Q: What does PBEsol on r²SCAN+rVV10 geometries give for an unsupported 6-cation-layer (100) slab cleaved from ferroelectric o-HfO2 (Pca21) (polar axis c, 1×2 cell, bare, doped with 1 Be for Hf and 1 O vacancy per 51 Å² cell, dopants in the middle layers) (remark: not checked against measurements; the doped film is only metastable; includes a rearrangement of a face)?
A: The solution energy per Be from wurtzite-type (B4) BeO, precipitating monoclinic HfO2 is 1.961 eV per Be and the magnitude of the change in the vacuum-level step ΔE_vac due to doping is 0.14 eV.

Task: estimate the LDA on r²SCAN+rVV10 geometries result for the 7-cation-layer free-standing (0001) slab of hexagonal wurtzite ZnO (P63mc) (2×2 cell, with 2 × (OH⁻ added on the positive face and H⁺ added on the negative face), doped with 1 Be for Zn per 36 Å² cell, dopants in the outermost cation layer at the polarization's negative face) (remark: not checked against measurements).
Answer: solution energy (taking up wurtzite BeO and giving off wurtzite ZnO) 0.565 eV per Be

Task: estimate the PBEsol on r²SCAN+rVV10 geometries result for a free-standing (100) film of 7 cation layers cut from rock salt (Fm-3m) MgO (3×3 cell, bare, doped with 1 Be for Mg per 79 Å² cell, dopants in the outermost cation layer) (remark: not checked against measurements).
Answer: solution energy (taking up wurtzite BeO and giving off rock-salt MgO) 1.487 eV per Be and change in vacuum-level discontinuity on dopant incorporation (surface near the dopants minus remote surface) 0.26 eV

Task: estimate the LDA on r²SCAN+rVV10 geometries result for an unsupported 6-cation-layer (001) slab cleaved from ferroelectric o-ZrO2 (Pca21) (polar axis c, 1×2 cell, with 2 × (OH⁻ added on the positive face and H⁺ added on the negative face), doped with 1 Be for Zr and 1 O vacancy per 53 Å² cell, dopants in the middle layers) (remark: not checked against measurements; includes a rearrangement of a face).
Answer: solution energy per Be from wurtzite-type (B4) BeO, precipitating monoclinic ZrO2 1.673 eV per Be